Crystal; Space group; Case; Functional; Remark; Result
c-In₂O₃; -; C_O-Hᵢ pair, net spin 1 μB at charge 0 and 0 μB at charge -1; DD-r2SCAN; "one charge is never the lowest (negative U); the carrier changes its orbital on the way; such barriers missed their lab check, and real ones can be far lower"; "ΔE_b for electron capture, q = 0 (classical, from potential energy curves along the configuration coordinate) 0.05 eV; Marcus barrier for electron capture in charge state 0 0.02 eV"
ScCp3 adsorbed on Al/Sc-terminated Al3Sc(111) precovered with 6.9 H per nm²; -; 2.03 nm² cell; rev-vdW-DF2; "the surface itself rearranges; the search may have missed a lower arrangement of the layer"; "q_Bader(ads) -0.15 e; change in work function due to adsorption -0.97 eV; highest harmonic wavenumber of the adsorbate 3162 cm^-1"
bilayer MgI₂ in the antiparallel AbC CbA configuration; -; sites lettered from the bottom, anions in capitals; HSE06-D3(BJ) on r2SCAN+rVV10 geometries; "not checked against measurements; sensitive to the layer spacing, which this method didn't relax"; stacking energy with respect to AbC AcB 95.13 meV per unit cell
Mo((CH3)3CN)2(N(CH3)2)2 adsorbed on Mo(110) precovered with 5.7 CH3 per nm²; -; 1.75 nm² cell; optB88-vdW//rev-vdW-DF2; the same calculation in rev-vdW-DF2 missed its lab check on clean surfaces; adsorption energy E_ads (negative = bound) -1.13 eV
surface Co(CO)₄ splitting into Co(CO)₃ and CO, all adsorbed, on Co/Si-terminated CoSi(100) precovered with 3.4 CO per nm²; -; 1.17 nm² cell; harmonic transition-state theory on rev-vdW-DF2; "this method missed its lab check on clean surfaces' barriers; only an estimate, as no saddle converged; may be too fast, as any rise to the separated fragments isn't counted"; log10(reaction probability per collision from the gas) at 300 °C, site blocking by the layer ignored 0.0
gallium zinc oxide (amorphous, 5 Ga per 1 Zn); -; O atom (neighbours Ga at 1.83 Å (which has 4 O), Ga at 1.95 Å (5 O), Zn at 2.07 Å (4 O)), defect-free, quenched sample 3, 1 eV broadening, energy scale calibrated to ZnO's measured peak; r2SCAN with a full core hole; "such values missed their lab check; a learned potential made the glass"; "onset energy of the oxygen K-edge NEXAFS spectrum at the 0.25 Mb level 532.48 eV; O K-edge XAS centroid (528–548 eV) 538.33 eV; energy of the 1st of 3 peaks in the oxygen K-edge X-ray absorption spectrum 534.3 eV; hν at the 2nd of 3 O K-edge absorption maxima 538.1 eV; position of the 3rd of 3 oxygen K-edge X-ray absorption peaks 540.7 eV"
HfSi(210) surface reaction HCHO* → HCO* + H* (Si-terminated slab, cell edges b < c < a); -; -; rev-vdW-DF2; -; "length of the breaking C-H bond in the transition state 1.72 Å; imaginary frequency of the transition state (magnitude, rigid slab) 907 cm^-1; Bader charge on the adsorbate in the transition state (net) -1.17 e; ZPE correction to E_a,fwd -0.16 eV"
wurtzite BeO; -; point defect Br_O, in the growth that favours it most, with chemical potentials relative to the elements of -1.74 eV for Br and -5.95 eV for O; r2SCAN with HSE06 band edges; "not converged with the cell's size; not checked against measurements"; "formation energy at the VBM for charge state +1 -0.17 eV; formation energy at the VBM for charge state 0 8.20 eV; formation energy at the VBM for charge state -1 16.68 eV; formation energy with the Fermi level at midgap 4.61 eV"
CdTe; -; point defect Pd_Cd, net spin 2 μB at charge 0 and 1 μB at charge -1; HISS; -; "configuration-coordinate difference ΔQ between the q = 0 and q = -1 equilibrium geometries 4.73 amu^½ Å; maximum displacement of any atom between the q = 0 and q = -1 geometries 0.15 Å"
hexagonal La2O3; P-3m1; Si on La's site next to a vacancy of O, charge +2, spin 1/2, on the O site with 6 La at a mean 2.73 Å, about Cs symmetry, nucleus: La with 6 O at 2.32 to 2.70 Å, 4.14 Å from the atom with the most spin, mean of 2 alike; HSE; -; "Voronoi spin population of the atom 0.099 electrons; PAW-sphere s spin population of the atom 0.002 electrons; PAW-sphere p spin population of the atom 0.007 electrons; atomic d spin population ρ_d (PAW sphere) 0.013 electrons; f component of the site's PAW-sphere spin magnetisation 0.005 electrons"
Ti-doped InGaZnO₄ (R3m, 4% of In sites, 4.9×10²⁰ cm⁻³); -; crystal with Ga and Zn in separate layers, periodic array of neutral dopants, at the undoped r2SCAN lattice, no spin-orbit coupling; LAK on r2SCAN geometries; the same calculation in HSE06 missed its lab check; "optical effective mass along the c axis (undoped host, rigid bands, same electron concentration) 0.361 m0; in-plane (⊥ c) electron optical mass for the rigid-band host at equal carrier concentration 0.358 m0"
Ge-substituted C54-TiSi₂(131) (one Ti site, 0.6 Å below the Si/Ti-terminated surface); -; axes a < b < c, Ge relaxes off the site; rev-vdW-DF2; -; "vertical position of Ge above the clean surface's outermost atoms 1.18 Å; distance of Ge from the ideal lattice position 2.07 Å; minimum Ge–Si interatomic distance 2.54 Å; minimum Ge–Ti interatomic distance 2.66 Å; net Bader charge of Ge -0.13 e; largest shift in a host atom's position 0.45 Å"
H interstitial defect in a-In-Ga-Sn-Zn-O (In:Ga:Sn:Zn = 2:1:1:2 at.); -; -; DD-PBE0; "a learned potential made the glass; not checked against measurements"; SD over sites of the (+1/-1) CTL (hydridic H only at q = -1) 0.16 eV
a Si dangling bond (backed by three N) near the interface of Si3N4 on the polar faces of Al0.25Ga0.75N; -; 5.1 Å into the amorphous Si3N4 from interface 2, the N face, (000-1), of Al0.25Ga0.75N against Si3N4, total charge 0, reaction: Si• + NH3 → Si-NH2 + H; HISS + transition-state theory with a kT/h prefactor; "one path at one site in one model; the bonds that change differ from those named; an end point may not be fully relaxed; not checked against measurements"; "log10(k_rev/s⁻¹) with zero-point energy correction at 125 °C 7.4; log10(k_rev/s⁻¹) with zero-point energy correction at 400 °C 9.9"
interstitial H in a non-crystalline In-Sn-Zn mixed oxide (In:Sn:Zn = 4:1:1 by moles of metal); -; mean over sites; HSE06 (relaxed in HSE06); "a learned potential made the glass; not checked against measurements; the RPA puts such levels lower in energy"; depth of the (+1/-1) level below the conduction band edge with only the hydride included in charge state -1 -1.33 eV
wurtzite AlN; P63mc; Mg on Al's site next to Ti on Al's site, in its lowest form at each charge; HSE; not checked against measurements; "thermodynamic transition level ε(+1/0) relative to the valence band maximum at a hydrostatic volumetric strain of -1.5% 0.197 eV; thermodynamic transition level ε(+1/0) relative to the valence band maximum at a hydrostatic volumetric strain of +1.5% 0.228 eV; CTL (+1/0) referenced to the valence band edge, -2% in-plane biaxial strain on (001) 0.270 eV; CTL (+1/0) referenced to the valence band edge, +2% in-plane biaxial strain on (001) 0.143 eV; Fermi level above E_V at which the stable charge state changes between +1 and 0, for the lowest-energy defect orientation at -1% strain under uniaxial stress along [100] 0.228 eV; Fermi level above E_V at which the stable charge state changes between +1 and 0, for the lowest-energy defect orientation at +1% strain under uniaxial stress along [100] 0.199 eV"
amorphous oxide with a metal composition of In:Ga:Zn = 3:1:1; -; "O atom (bonded to 1 In, 1 Ga and 1 Zn; 3.32 Å from the defect) at an O vacancy with one H 3.4 Å away (charge -1; as H on metal; the missing O was bonded to 2 In, 1 Ga and 1 Zn; the metals nearest to the vacant site are In at 1.9 Å, In at 1.9 Å, In at 2.5 Å, Zn at 2.5 Å and Ga at 3.3 Å)"; r²SCAN; "not checked against measurements; a learned potential made the glass; metals trap two of the electrons, and in HSE06 such forms are almost never as stable as charge +1; without the cell's charged background, about 0.2 eV higher per unit of positive charge; with the core hole its sign may differ"; "initial-state O 1s core-level binding energy shift relative to the O average in the defect-free film 0.15 eV; initial-state ΔBE(O 1s) vs. the same atom without the defect -0.17 eV"
Ru(chd)(CO)3 adsorbed on Al-terminated RuAl(100) precovered with 22.3 Ru per nm²; -; 1.61 nm² cell, chd: 1,3-cyclohexadiene; rev-vdW-DF2; "the surface itself rearranges; the layer rearranges into a higher form than its reference, and a lower one may exist; an adsorbate's ring lies on the surface, and has nearly left its metal; it may split as it lands; the search may have missed a lower arrangement of the layer"; "adsorbate C–H bond length 1.19 Å; length of the longest C-O bond within the adsorbed species 1.32 Å"
N-decorated Σ5(001) twist GB in fcc-Ir; -; interstitial, 1.35 solute atoms per nm²; PBEsol + Landauer transport; "the same calculation in r2SCAN missed its lab check on pure metals' clean boundaries; may not be converged"; "added area-specific resistance vs. the undoped boundary -0.013 fΩ m²; Sharvin-corrected specific resistance 0.588 fΩ m²; mean electron reflection probability 54.6 %; ballistic Landauer conductance per unit area 0.9274 ×10¹⁵ S/m²"
SiO₂/4H-SiC(11̄00) interface; -; "C atom (bonded to 1 O at 1.52 Å and 3 Si at 1.89 to 1.93 Å; 2.1 Å from the defect's centre; 0.3 Å into the 4H-SiC from the interface) at interstitial H (charge +1; 1.3 Å into the amorphous SiO2 from the interface) in a stack"; HSE; one small model of the interface; q_C (IAO, ground state) -0.62 e
amorphous In-Zn oxide (In:Zn = 1:1); -; O atom (bonded to 4 Zn at 1.94 to 2.03 Å), defect-free, quenched sample 6; LAK on r2SCAN geometries; "such values missed their lab check; a learned potential made the glass"; electric quadrupole coupling constant C_Q of the O-17 nucleus 2.66 MHz
CaSi₂; R3̄m; Oᵢ-V_Ca pair, in a hole beside the vacant site; RPBE; "not checked against measurements; probably only metastable against splitting into two defects"; "relative formation energy of O (most stable site = 0) under extreme Ca-rich conditions, at which a native defect forms at no energy cost 2.53 eV; relative formation energy of O (most stable site = 0) under extreme Si-rich conditions, at which a native defect forms at no energy cost 0.28 eV; E_f − E_f,min for O sites at mid-range chemical potentials 1.41 eV"
AlAs; F4̄3m; recoiling As atom, bonded to 4 Al, 144-atom cell at 0 K, kicked about 3° off [110], 33° from pointing at a bonded neighbour, on a line that passes 0.2 Å from the As atom 4.0 Å ahead; r2SCAN molecular dynamics; -; "peak displacement of the struck atom (6.91 eV recoil) 1.64 Å; peak displacement of the struck atom (8.29 eV recoil) 1.89 Å; peak displacement of the struck atom (9.95 eV recoil) 2.19 Å; peak displacement of the struck atom (11.9 eV recoil) 2.55 Å; peak displacement of the struck atom (14.3 eV recoil) 2.92 Å; peak displacement of the struck atom (17.2 eV recoil) 3.26 Å"
Pca2₁ Hf₀.₅Zr₀.₅O₂; -; (011) film at -1% biaxial strain, one quasi-random Hf16Zr16O64 cell, uniform polarization reversal through the tetragonal structure; r2SCAN+rVV10; -; "transition-state cell volume normalized per cation site 33.29 Å3; computed band gap E_g (at the transition state) 4.88 eV"
ZrCl₄ on GaN(101̄0) with every surface Ga bonded to one F and every surface N bonded to one H; -; coverage 1.01 per nm², intact; r2SCAN+rVV10; "not checked against measurements; at best metastable, as a reacted form is lower in r2SCAN+rVV10"; adsorption energy (negative if bound) -1.68 eV
amorphous ZrF4; -; reaction Zr* + 4 F* + HI(g) → Zr vacancy + ZrF3I(g) + HF(g) at a top Zr atom (originally bonded to 6 F), 1.39 nm² cell; r2SCAN+rVV10; "this method missed its lab check on which materials etch; one site of one small amorphous model"; overall reaction energy per atom removed 3.28 eV
Ta3N5; Cmcm; La on Ta's site, on the 8f site with 6 N neighbours at a mean 2.09 Å, with the pure elements as reservoirs; HSE; "a hybrid suits this metal reservoir poorly; not checked against measurements"; formation energy at the VBM for charge state +4 -0.22 eV
Nb at the Cu(111)‖3C-SiC(111) coincidence interface, SiC being Si-terminated; -; substituting on the most compressed Cu site, one solute atom per 0.72 nm², matched at 13:9 surface cells, rotated by 13.9°, SiC strained by -1.4% and -1.4%; r²SCAN; "not checked against measurements; an idealized interface, with no sites tried inside the SiC"; impurity segregation energy with respect to the substitutional position in bulk Cu (negative = attractive) -0.22 eV
amorphous WO3; -; one Ar atom; transition-state theory on r2SCAN+rVV10; "not checked against measurements; a learned potential made the glass; its cells are open ones, with large voids; uncertain by an order of magnitude or more; a real film may be far more permeable; in some cells one of the path's saddles is unconfirmed, so the barrier may be too low, or a lower path may be missing, or the top is approximate, as no saddle converged"; "median log10 gas permeability over 3 cells (mol·m⁻¹·s⁻¹·Pa⁻¹, dilute limit, 200 °C) -12.2; median log10 gas permeability over 3 cells (mol·m⁻¹·s⁻¹·Pa⁻¹, dilute limit, 400 °C) -12.5"
ZnO; -; Al_Zn-Sn_Zn pair, charge +1, Cs symmetry, local vibrational mode: the 3rd highest of 7; r²SCAN; "its lab check passed, but had no case like this; the structure may be metastable in r2SCAN"; harmonic wavenumber ν̃ 691 cm^-1
α-Al2O3; R-3c; interstitial N, charge +3, no free-carrier scattering, 1e20 defects/cm³, 300 K, relaxation-time approximation; PBEsol (partly with r2SCAN force constants) + T-matrix and Boltzmann transport; "the same calculation in r2SCAN missed its lab check on dopants that give free carriers; the defect's scattering is probably a little low"; "phonon frequency at 50% thermal conductivity accumulation 3.7 THz; phonon mean free path (MFP) at which cumulative κ reaches 50% of the total 68 nm"
AlSb; F4̄3m; Ga on Al's site at the Sb core of the 90° Shockley partial, Burgers vector 1/6⟨112⟩, line along ⟨110⟩, glide plane (111), core structure: glide set, with the double-period reconstruction, one defect per 17.5 Å of line; r²SCAN; this method missed its lab check in Si; "defect–dislocation binding energy at E_F = E_V + 0.31 eV, positive for attraction 0.04 eV; defect–dislocation binding energy at E_F = E_V + 0.77 eV, positive for attraction 0.32 eV"